{"formula": "hexagonal AlN (101̄0)/rhombohedral MgTiO₃ (101̄4) stack, coincidence cell 2", "xc": "r2SCAN+rVV10 with HSE06 band edges", "valence offset (film less substrate) [eV]": 1.73, "conduction offset (film less substrate) [eV]": 2.10}
{"formula": "Si0.375Ge0.625/Ge0.875Sn0.125 on Si0.25Ge0.75(001)", "xc": "HSE06 + SOC", "electron barrier from the first layer into the second [eV]": 0.0655, "hole barrier from the first layer into the second [eV]": -0.595, "theoretical first layer's gap [eV]": 0.869}